First-principles data

BeSi3As2 (Cmc2_1, #36) (start: r²SCAN) was studied in G0W0@r2SCAN, where its minimum direct gap from r²SCAN-based G₀W₀ equals 1.58 eV and its E_g,dir − E_g (G0W0 on r2SCAN) equals 0.03 eV.

KZn2RhSe4 (P-3m1, #164) (start: r²SCAN) was studied in G0W0@r2SCAN, where its minimum direct gap from r²SCAN-based G₀W₀ equals 2.22 eV and its E_g,dir − E_g (G0W0 on r2SCAN) equals 0.28 eV.

Within G0W0@r2SCAN, ordered Ge0.125Si0.875 (P-43m, #215) (start: r²SCAN) is found to have a minimum direct gap from r²SCAN-based G₀W₀ of 1.12 eV and an E_g,dir − E_g (G0W0 on r2SCAN) of 0.00 eV.

ordered Ba1.5Sr1.5BeO4 (R32, #155) (start: r²SCAN) was studied in G0W0@r2SCAN, where its minimum direct gap from r²SCAN-based G₀W₀ equals 5.19 eV and its E_g,dir − E_g (G0W0 on r2SCAN) equals 0.01 eV.